With r2SCAN+U, we obtain for PbNiUO6 (space group P312, no. 149) a 6s orbital population per Pb atom (occupied states) of 1.0, a mean energy of the filled lead 6s states measured from the valence band edge of -7.18 eV, a 6p orbital population per Pb atom (occupied states) of 0.8, a mean energy of the filled lead 6p states measured from the valence band edge of -3.90 eV, a 3d orbital population per Ni atom (occupied states) of 8.2 and a mean energy of the filled nickel 3d states measured from the valence band edge of -2.66 eV.

With r2SCAN+rVV10, we obtain for Li2GaAlTe4 (space group I-4, no. 82) a 5p orbital population per Te atom (occupied states) of 4.6 and a mean energy of the filled tellurium 5p states measured from the valence band edge of -1.77 eV.

With r²SCAN, we obtain for BeGeAs2 (space group I-42d, no. 122) a 4s orbital population per Ge atom (occupied states) of 1.3, a mean energy of the filled germanium 4s states measured from the valence band edge of -9.33 eV, a 4p orbital population per Ge atom (occupied states) of 2.4, a 4s orbital population per As atom (occupied states) of 1.4, a mean energy of the filled arsenic 4s states measured from the valence band edge of -11.22 eV and a 4p orbital population per As atom (occupied states) of 3.5.

With r²SCAN, we obtain for Hf4SnC2S (space group P-6m2, no. 187) a 2p orbital population per C atom (occupied states) of 3.3, an occupied C 2p band centre relative to E_F of -3.99 eV, a 3p orbital population per S atom (occupied states) of 4.6 and an occupied S 3p band centre relative to E_F of -5.66 eV.